Calculated properties

SrMnRhGe2 (I-4m2) / SevenNet-l3i5 (machine-learned potential) / elastic tensor component C44 38.96 GPa / Poisson's ratio (Voigt–Reuss–Hill average) 0.276 / aggregate compressional wave velocity VP 3.742 km/s / polycrystalline transverse sound velocity 2.082 km/s / elastic Debye temperature θD 255.6 K
Ca3Zn2Ga (P-3m1, no. 164) / MACE-MPA-0 (machine-learned potential) / elastic tensor component C44 21.47 GPa / Poisson's ratio (Voigt–Reuss–Hill average) 0.193 / aggregate compressional wave velocity VP 4.182 km/s / polycrystalline transverse sound velocity 2.580 km/s / elastic Debye temperature θD 290.1 K
Ag2ZnBr4 (P-42m, no. 111) / PET-OMat-S+D3(BJ) (machine-learned potential) / elastic tensor component C44 7.16 GPa / maximum zone-centre vibrational frequency of the computational cell 206.8 1/cm / Poisson's ratio (Voigt–Reuss–Hill average) 0.399 / aggregate compressional wave velocity VP 2.201 km/s / polycrystalline transverse sound velocity 0.903 km/s / elastic Debye temperature θD 98.88 K
Sr2PdGa3 (P-6m2, no. 187) / PET-MAD-S 1.6 (machine-learned potential) / elastic tensor component C44 25.81 GPa / Poisson's ratio (Voigt–Reuss–Hill average) 0.265 / aggregate compressional wave velocity VP 4.091 km/s / polycrystalline transverse sound velocity 2.313 km/s / elastic Debye temperature θD 261.6 K